Calculated properties

monoclinic SeBr3 (Cm, monoclinic)
functional: HSE06+D3
average distance from the Se site to its 5 nearest neighbors: 2.533 Å